Simulation summary

Crystal; Space group; Case; Theory; Remark; Result
C2 Mo1 Zr2; P-6m2, hexagonal; -; DFT (LDA); -; electronic density of states near the Fermi level (within about 0.2 eV) 0.389 states/eV per atom
C6N6O3; P21; -; HSE06+D3(BJ); -; calculated Eg^dir 3.800 eV
Ga1 P1 Pd5; P4/mmm, tetragonal; -; DFT (r2SCAN); -; "elastic stiffness coefficient c33 276.1 GPa; elastic stiffness coefficient c44 66.35 GPa; Poisson's ratio (Voigt–Reuss–Hill average) 0.332; longitudinal sound speed in the polycrystalline material 5.168 km s⁻¹; isotropic aggregate VS 2.590 km s⁻¹; Debye temperature from elastic constants 352.7 K"
C3H9ClSi; P21/m; at 1.5 GPa; HSE06+D3; -; calculated Eg^dir 7.585 eV
Nb15 Ti1; Pm-3m, cubic; -; PET-OMAD-S (machine-learned potential); -; atomic volume 17.5 A^3/atom
Ag1 Al3 Cu2; P-3m1, trigonal; -; hybrid DFT (HSE06); doubtful: it includes the strain energy of another functional's geometry; formation energy per atom -0.04 eV per atom
Ag5 Al2; I4/mmm, tetragonal; at 5 GPa; r²SCAN+SOC; -; electronic density of states near the Fermi level (within about 0.2 eV) 0.213 states/eV per atom
fluorite-type purple gold; -; uniaxial strain ∥ [110]: -1%; hybrid DFT (HSE06); -; "electronic density of states near the Fermi level (within about 0.2 eV) 0.259 states/eV per atom; mean Fermi speed 12.75 10⁵ m/s"